Task: estimate the DD-PBE0 on HSE06 geometries result for platinum on a lattice site (PtC) in diamond (C) (charge -1, spin 3/2, about Td symmetry, nucleus: C with 4 C at 1.54 to 1.56 Å, 2.96 Å from the atom with the most spin, mean of 12 alike).
Answer: isotropic ¹³C hyperfine coupling constant 5.08 MHz, b(¹³C) (where A∥ = a + 2b) -0.38 MHz and Voronoi spin population of the atom 0.019 electrons

Q: What does HSE06 give for the magnesium–magnesium complex (MgSi–MgSi) in 4H-SiC (4H polytype, charge +1, spin 5/2, on the hexagonal site of Si and the quasi-cubic site of Si, about Cs symmetry, nucleus: C with 4 Si at 1.88 to 1.89 Å, 5.58 Å from the atom with the most spin, mean of 2 alike)?
A: The isotropic ¹³C hyperfine coupling constant is 3.19 MHz, the b(¹³C) (where A∥ = a + 2b) is 2.06 MHz, the Voronoi spin population of the atom is 0.107 electrons, the s contribution to the site's PAW-sphere spin magnetisation is 0.004 electrons and the integrated p spin density inside the atomic PAW sphere is 0.065 electrons.